According to r²SCAN molecular dynamics, the recoil ejection of F from the surface of Si(111), with one H on each top Si atom, then modified (H replaced by F: 5.2 per nm²) (kick along the outward normal to the F atom, which has 1 F-Si bond to the surface and is outermost, 1.15 nm² cell at 0 K) (remark: this method missed its lab check on differences between elements' cohesive energies) has a minimum recoil kinetic energy needed to escape the surface of 6.59 eV and a ratio of threshold recoil energy to frozen-atom removal energy of 1.14.